Computed values

Task: estimate the r²SCAN result for cubic FeCuAl2 (space group No. 225).
Answer: net magnetic moment μ 0.00 Bohr magnetons per atom

Q: What does HSE06 give for orthorhombic CaGe2O5 (space group No. 55)?
A: The net magnetic moment μ is 0.00 Bohr magnetons per atom.

Task: estimate the r²SCAN result for trigonal Na4Ta3B8 (space group No. 164).
Answer: net magnetic moment μ 0.00 Bohr magnetons per atom

Q: What does r²SCAN give for tetragonal CsV7O16 (space group No. 81) (remark: the magnetic order is undecided)?
A: The net magnetic moment μ is 0.08 Bohr magnetons per atom.

Q: What does r²SCAN give for AgNiCo4S8 (space group F-43m)?
A: The net magnetic moment μ is 0.00 Bohr magnetons per atom.

Task: estimate the r²SCAN result for hexagonal TlAl3Mo3O11 (space group No. 186).
Answer: net magnetic moment μ 0.00 Bohr magnetons per atom

Q: What does r²SCAN give for monoclinic Nb2Ni7 (space group No. 12)?
A: The net magnetic moment μ is 0.00 Bohr magnetons per atom.

Task: estimate the r²SCAN result for orthorhombic cesium strontium iodide (CsSrI3) (space group No. 63).
Answer: net magnetic moment μ 0.00 Bohr magnetons per atom

Task: estimate the r²SCAN result for cubic Ta3AgAl2C (space group No. 227).
Answer: net magnetic moment μ 0.00 Bohr magnetons per atom

Q: What does r²SCAN give for orthorhombic Ba20Bi3Sc8O28 (space group No. 47)?
A: The net magnetic moment μ is 0.00 Bohr magnetons per atom.

Q: What does r²SCAN give for orthorhombic TaPd2 (space group No. 71)?
A: The net magnetic moment μ is 0.00 Bohr magnetons per atom.

Task: estimate the PBEsol result for LaCoGe (space group P4/nmm) (remark: the magnetic order is undecided).
Answer: net magnetic moment μ 0.12 Bohr magnetons per atom

Task: estimate the r²SCAN result for orthorhombic Re23OsAl24Si24 (space group No. 38).
Answer: net magnetic moment μ 0.00 Bohr magnetons per atom

Q: What does r²SCAN give for NaScHf2S6 (space group P-31m)?
A: The net magnetic moment μ is 0.00 Bohr magnetons per atom.

Task: estimate the r²SCAN result for Sr3Mg3Al8 (space group Immm).
Answer: net magnetic moment μ 0.00 Bohr magnetons per atom

Q: What does r²SCAN+rVV10 give for trigonal RbK2Sc9Te12 (space group No. 162)?
A: The net magnetic moment μ is 0.00 Bohr magnetons per atom.

Q: What does r²SCAN give for rhombohedral Li2Ca2MgSn2Te6 (space group No. 166)?
A: The net magnetic moment μ is 0.00 Bohr magnetons per atom.

Task: estimate the HSEsol result for cubic Mg26GeSe27 (space group No. 216).
Answer: net magnetic moment μ 0.00 Bohr magnetons per atom

Task: estimate the r²SCAN+rVV10 result for rhombohedral Cs2Cu4Te3S12 (space group No. 146).
Answer: net magnetic moment μ 0.00 Bohr magnetons per atom

Task: estimate the r²SCAN result for MoO3 (space group R-3).
Answer: net magnetic moment μ 0.00 Bohr magnetons per atom

Q: What does r²SCAN give for monoclinic BiHf17Sn6O48 (space group No. 3)?
A: The net magnetic moment μ is 0.00 Bohr magnetons per atom.

Q: What does r²SCAN give for tetragonal Mo2GaB2 (space group No. 119)?
A: The net magnetic moment μ is 0.00 Bohr magnetons per atom.

Q: What does PBEsol give for LaScGe3 (space group P63/mmc)?
A: The net magnetic moment μ is 0.00 Bohr magnetons per atom.

Q: What does r²SCAN give for monoclinic SrP3 (space group No. 12)?
A: The net magnetic moment μ is 0.00 Bohr magnetons per atom.